First-principles data

polar orthorhombic (Pca21) ZrO2, (001) film at 0% biaxial strain / r2SCAN+rVV10 / unit-cell volume per cation site: 33.90 Å3 / average anion off-centring along the polar direction, relative to the fluorite sites: 0.289 Å / σ_∥ (mean in-plane stress, tensile positive): 0.0 GPa
wurtzite AlN doped with 8.33% In on the cation sites, (0001) film at +1% biaxial strain, one quasi-random Al44In4N48 cell / r2SCAN+rVV10 / unit-cell volume per cation site: 21.78 Å3 / c/a lattice parameter ratio: 1.580 / mean internal coordinate u: 0.3840 / σ_∥ (mean in-plane stress, tensile positive): 4.4 GPa
Pca2₁ HfO2 with 9.38% Ce on the cation sites, stress-free, one quasi-random Hf29Ce3O64 cell, uniform polarization reversal with oxygen crossing the cation planes, through Pbcm / r2SCAN+rVV10 / volume per cation site at the transition state: 33.09 Å3 / calculated energy band gap (at the transition state): 2.26 eV
non-polar orthorhombic (Pbcn) Hf0.75Zr0.25O2 with uncompensated vacancies on 1.56% of the O sites, stress-free, one quasi-random Hf24Zr8O63 cell / r2SCAN+rVV10 / unit-cell volume per cation site: 36.25 Å3